Simulation summary

According to r2SCAN meta-GGA, the Ti-Ti pair (Ti on Al's site) in CuAl2 (space group I4/mcm) (θ phase structure, 96-site supercell) has a Ti–Ti interatomic distance (most energetically favourable geometry identified) of 2.92 Å.
At the r2SCAN meta-GGA level, the substitutional Ti-Ti pair on Cu sites in Cu (space group Fm-3m) (periodic simulation cell of 108 sites) shows a Ti–Ti interatomic distance (most energetically favourable geometry identified) of 4.40 Å.